Formula; Symmetry; Method; Lattice energy UL [kJ/mol]
AsH3O3; R-3, rhombohedral; r²SCAN+rVV10; 122.5